Computed values

| formula | case | method | remark | log10 of the uptake rate ratio of Mo(110) to SiO2 at 250 °C |
|---|---|---|---|---|
| clean (110) surface of molybdenum in comparison with amorphous SiO2 bearing 4.1 OH per square nanometer | initial uptake of MoCl5 after the inhibitor pyridine (100 Pa; a full layer wherever it stays), precursor at 10 Pa | transition-state theory on rev-vdW-DF2//r2SCAN+rVV10 (no better than guessing on published processes) | this method missed its lab check on sticking probabilities; first steps on ideal surfaces, not a film's selectivity; one patch of a glass that a learned potential made; the slab has a lower form; this approach missed its lab check on selectivity; uptake on Mo(110) may be too high; uptake on SiO2 may be too low | 2.0 |